According to DFT (HSE06), MnCdCu3AsO6 (space group C2) (start: HSE06) has a bandgap of the HSE06 calculation used as input to G0W0 of 1.80 eV.
At the DFT (HSE06) level, CuCdO2 (space group C2/m) (start: HSE06) shows a bandgap of the HSE06 calculation used as input to G0W0 of 1.92 eV.